PBEsol + harmonic transition-state theory on rescaled r²SCAN geometries and vibrations gives Cl interstitial migration in ZrB2 (P6/mmm) (direction of minimum diffusivity, lying in the (001) plane) (remark: not checked against measurements; most of the impurity would be trapped at vacancies, so a measured diffusivity would be lower) a log10 of the diffusion coefficient in m²/s at 100 °C of -20.6, a log10 of the diffusion coefficient in m²/s at 400 °C of -14.5, a log10 of the diffusion coefficient in m²/s at 800 °C of -11.7, an effective activation energy of diffusivity, −kB d(ln D)/d(1/T), at 400 °C of 1.01 eV and a log₁₀[D₀/(m² s⁻¹)] at 400 °C of -7.0.
RPBE + harmonic transition-state theory on rescaled r²SCAN geometries and vibrations predicts that He interstitial migration in WC (P-6m2) (direction of minimum diffusivity, lying in the (001) plane) (remark: not checked against measurements) has a log10 of the diffusion coefficient in m²/s at 100 °C of -29.7, a log10 of the diffusion coefficient in m²/s at 400 °C of -19.3, a log10 of the diffusion coefficient in m²/s at 800 °C of -14.4, an effective activation energy of diffusivity, −kB d(ln D)/d(1/T), at 400 °C of 1.73 eV and a log₁₀[D₀/(m² s⁻¹)] at 400 °C of -6.3.
PBEsol + harmonic transition-state theory on rescaled r²SCAN geometries and vibrations predicts that He migration by the interstitial mechanism in NiSi2 (Fm-3m) (on the way He takes a site of Si and pushes that atom out) (remark: not checked against measurements; a lower path may have been missed) has a log10 of the diffusion coefficient in m²/s at 100 °C of -48.6, a log10 of the diffusion coefficient in m²/s at 400 °C of -29.3, a log10 of the diffusion coefficient in m²/s at 800 °C of -20.3, an effective activation energy of diffusivity, −kB d(ln D)/d(1/T), at 400 °C of 3.22 eV and a log₁₀[D₀/(m² s⁻¹)] at 400 °C of -5.2.
RPBE + harmonic transition-state theory on rescaled r²SCAN geometries and vibrations predicts that S interstitial migration in ZrSi2 (Cmcm) (S on the Si site with that atom kicked out in the ground state, along the fastest diffusion direction, [100]) (remark: not checked against measurements; one saddle of the network is mostly a move of host atoms, with an assumed prefactor; most of the impurity would be trapped at vacancies, so a measured diffusivity would be lower) has a log10 of the diffusion coefficient in m²/s at 100 °C of -19.9, a log10 of the diffusion coefficient in m²/s at 400 °C of -14.1, a log10 of the diffusion coefficient in m²/s at 800 °C of -11.4, an effective activation energy of diffusivity, −kB d(ln D)/d(1/T), at 400 °C of 0.96 eV and a log₁₀[D₀/(m² s⁻¹)] at 400 °C of -6.9.
PBEsol + harmonic transition-state theory on rescaled r²SCAN geometries and vibrations gives O interstitial migration in ZrC (Fm-3m) (at the energy minimum O displaces one C atom and sits on its lattice site) (remark: not checked against measurements; most of the impurity would be trapped at vacancies, so a measured diffusivity would be lower; reaching this path from the most stable site may cost more) a log10 of the diffusion coefficient in m²/s at 100 °C of -37.3, a log10 of the diffusion coefficient in m²/s at 400 °C of -24.1, a log10 of the diffusion coefficient in m²/s at 800 °C of -18.0, an effective activation energy of diffusivity, −kB d(ln D)/d(1/T), at 400 °C of 2.19 eV and a log₁₀[D₀/(m² s⁻¹)] at 400 °C of -7.7.
r²SCAN+rVV10 + harmonic transition-state theory on rescaled r²SCAN geometries and vibrations predicts that B migration by the interstitial mechanism in Ti2N (P42/mnm) (in the slowest direction, within the (001) plane) (remark: not checked against measurements; one saddle of the network is mostly a move of host atoms, with an assumed prefactor) has a log10 of the diffusion coefficient in m²/s at 100 °C of -44.3, a log10 of the diffusion coefficient in m²/s at 400 °C of -27.9, a log10 of the diffusion coefficient in m²/s at 800 °C of -20.3, an effective activation energy of diffusivity, −kB d(ln D)/d(1/T), at 400 °C of 2.72 eV and a log₁₀[D₀/(m² s⁻¹)] at 400 °C of -7.5.
r²SCAN + harmonic transition-state theory gives an extra F atom in amorphous W36Si14N50 (mean over cells, no tunneling) (remark: not checked against measurements; the glass itself settled at a site, which makes this unsure; a most stable site has a host atom moved to another place, and a lower one may have been missed; a cell of the glass isn't fully settled; the settled glass's own saddles weren't calculated, which makes the barrier unsure; an unconverged hop may be higher; for H in metallic glasses such barriers are mostly above the measured ones; a learned potential made the glass; may be off by several orders of magnitude) a log10 of the diffusion coefficient in m²/s at 25 °C of -69.5, a log10 of the diffusion coefficient in m²/s at 100 °C of -56.9 and a log10 of the diffusion coefficient in m²/s at 400 °C of -34.6.
r²SCAN+rVV10 + harmonic transition-state theory on rescaled r²SCAN geometries and vibrations predicts that C interstitial migration in HfB2 (P6/mmm) (slowest axis ∥ [001]) (remark: not checked against measurements; most of the impurity would be trapped at vacancies, so a measured diffusivity would be lower) has a log10 of the diffusion coefficient in m²/s at 100 °C of -34.8, a log10 of the diffusion coefficient in m²/s at 400 °C of -21.9, a log10 of the diffusion coefficient in m²/s at 800 °C of -15.9, an effective activation energy of diffusivity, −kB d(ln D)/d(1/T), at 400 °C of 2.15 eV and a log₁₀[D₀/(m² s⁻¹)] at 400 °C of -5.8.